Q: What does r2SCAN+rVV10 give for the reaction H2O(g) → O(surface) + H2(g) on Ge(110) surface with each top-layer Ge bonded to one H, after 0.7 O/nm² are adsorbed (1.36 nm² supercell) (remark: this method missed its lab check on metals)?
A: The cumulative average reaction energy up to this coverage, starting from zero is -0.06 eV.

Q: What does RPBE//r2SCAN+rVV10 give for the reaction HF(g) → F(surface) + 1/2 H2(g) on F adsorbed on clean Si(111)-2×2 (adatom and rest-atom structure), 10.4 atoms/nm² (1.53 nm² supercell) (remark: r2SCAN+rVV10 missed its lab check on metals; a rebuilt layer, which a real surface needn't reach)?
A: The cumulative average reaction energy up to this coverage, starting from zero is -1.51 eV.

Q: What does rev-vdW-DF2//r2SCAN+rVV10 give for the reaction HCl(g) → HCl(surface, split or whole) on GaN(10$\bar{1}$0) (one OH per top Ga, one H per top N) after HCl adsorption of 8.1 nm⁻² (0.99 nm² supercell) (remark: not checked against measurements; a rebuilt layer, which a real surface needn't reach)?
A: The cumulative average reaction energy up to this coverage, starting from zero is -1.01 eV and the incremental reaction energy, averaged from 6.1 per nm² up to this coverage is -1.05 eV.

Q: What does r2SCAN+rVV10 give for the reaction 1/2 F2(g) → F(surface) on initially bare Au(100), after adsorbing 3.0 F per nm² (1.34 nm² cell) (remark: this method missed its lab check)?
A: The cumulative average reaction energy up to this coverage, starting from zero is -2.26 eV and the incremental reaction energy, averaged from 0.7 per nm² up to this coverage is -2.27 eV.

Task: estimate the RPBE//r2SCAN+rVV10 result for the reaction Br(g) → Br(surface) on 4H polytype SiC(11$\bar{2}$0), adsorbed Br coverage 7.5 nm⁻² on the initially clean surface (1.07 nm² supercell) (remark: r2SCAN+rVV10 missed its lab check on metals).
Answer: cumulative average reaction energy up to this coverage, starting from zero -2.24 eV

Q: What does HSE06//r2SCAN+rVV10 give for the reaction 1/2 Cl2(g) → Cl(surface) on In$_{0.5}$Ga$_{0.5}$As(110) + 16.5 Cl/nm² (adsorbed on the bare surface) (1.46 nm² supercell) (remark: r2SCAN+rVV10 missed its lab check on metals; a rebuilt layer, which a real surface needn't reach; the alloy is an ordered stand-in)?
A: The cumulative average reaction energy up to this coverage, starting from zero is -1.33 eV and the incremental reaction energy, averaged from 12.3 per nm² up to this coverage is -0.98 eV.

Task: estimate the r2SCAN+rVV10 result for the reaction HCl(g) → Cl(surface) + 1/2 H2(g) on initially unpassivated rhodium (111) surface with chlorine adsorbed to an areal density of 8.0 atoms/nm² (0.75 nm² supercell) (remark: this method missed its lab check; r2SCAN+rVV10's magnetism here may be an artefact).
Answer: cumulative average reaction energy up to this coverage, starting from zero -1.07 eV

Task: estimate the r2SCAN+rVV10 result for the reaction I(g) → I(surface) on initially unpassivated niobium (110) surface with iodine adsorbed to an areal density of 13.0 atoms/nm² (0.92 nm² supercell) (remark: this method missed its lab check; a rebuilt layer, which a real surface needn't reach).
Answer: cumulative average reaction energy up to this coverage, starting from zero -2.84 eV

Task: estimate the RPBE//r2SCAN+rVV10 result for the reaction O(surface) + F2(g) → 2 F(surface) + 1/2 O2(g) on rearranged form of fluorinated α-Al2O3(1-102), with terminal F and bridging F, after replacing 1.6 O per nm² by 2 F each (1.22 nm² supercell) (remark: not checked against measurements; a rebuilt layer, which a real surface needn't reach).
Answer: cumulative average reaction energy up to this coverage, starting from zero -4.38 eV